the D513 Ni2Al3(11-20) / 3 O atoms per nm² / D513 Ni2Al3(11-20) junction (stack order bottom → top, close-packed rows ∥) was studied in RPBE (remark: the same calculation in r2SCAN missed its lab check; an idealized interface), where its work of separation for the easiest cleavage plane equals 2.63 J/m2. Within r2SCAN, the Σ39 (752)[-111] symmetric tilt grain boundary in diamond-cubic Si (remark: not checked against measurements) is found to have a W_sep of 2.72 J/m2.